DFT results

Formula & Space group & Case & Functional & Result \\
\hline
ZrSnS$_{4}$ & - & nanosheet & HSE06 & ionization potential (IP) 7.28 eV \\
cubic RuIr$_{7}$ & Fm$\bar{3}$m & Ru$_{Ir}^{×}$ (next to 12 Ir), calculated in a cell of 32 atoms & OFR2 & density of states N(E) averaged over approximately E$_{F}$ ± 0.4 eV 0.963 states/eV per atom \\